First-principles data

tetragonal CaCdF8Zn2 in I-4 by DFT-r2SCAN => density 4.82 g/cm³, energy above competing phases 19 meV/atom, cohesive energy 4.03 eV/atom